Calculated properties

- ordered HfSe$_{0.75}$Te$_{1.25}$, two-dimensional structure, strained +0.75% along both in-plane axes: DFT (r2SCAN) energy relative to the unstrained cell 0.981 meV/atom, mean in-plane stress, positive in tension 0.546 N/m
- SnC$_{2}$O$_{4}$ (C2/c), (001)-plane biaxial strain: -0.5%: r2SCAN+rVV10 energy relative to the unstrained cell 0.250 meV/atom, mean in-plane stress, positive in tension -0.259 GPa
- TiCo$_{4}$Ge$_{3}$ (I4/mmm), (001) in-plane biaxial strain of +2.4%, no out-of-plane cell relaxation: PET-OMat-S (machine-learned potential) energy relative to the unstrained cell 13.97 meV/atom, mean in-plane stress, positive in tension 7.203 GPa
- Ruddlesden-Popper Sr2TiO4 (I4/mmm), +4.5% uniaxial strain along [110]: rigid-ion Morse (force field) energy relative to the unstrained cell 14.47 meV/atom, uniaxial stress, positive in tension 7.114 GPa
- Mg$_{2}$SiS$_{4}$ (P-3m1), +2% strain applied along the [11-20] axis: DFT-PBEsol energy relative to the unstrained cell 1.294 meV/atom, uniaxial stress, positive in tension 1.066 GPa
- SrAlGeH (P3m1), (10-10)-plane biaxial strain: -1%: SevenNet-0 (machine-learned potential) energy relative to the unstrained cell 0.788 meV/atom, mean in-plane stress, positive in tension -0.645 GPa
- MgC2 (P42/mnm), +3% biaxial strain in the (100) plane, other dimensions held: PET-OMat-S (machine-learned potential) energy relative to the unstrained cell 10.38 meV/atom, mean in-plane stress, positive in tension 3.968 GPa
- TiSi3O8 (P2/m), +1% biaxial strain in the (001) plane: SevenNet-0 (machine-learned potential) energy relative to the unstrained cell 2.549 meV/atom, mean in-plane stress, positive in tension 4.695 GPa